First-principles data

compound; space group; system; functional; remark; direct non-radiative multiphonon capture cross-section for holes at room temperature, defect initially in charge state 0 [cm²]
monoclinic HfO2; P21/c; hafnium-site gold, spin-polarized, total moment 0 μB at charge state +1 and 1 μB at charge state 0, not the lowest-energy structure but a metastable one at charge state 0; HISS + one-dimensional multiphonon theory with HSE06 coupling; "one charge is never the lowest (negative U); the host also self-traps holes; such values missed their lab check badly, and real capture can be far faster"; 4.4e-18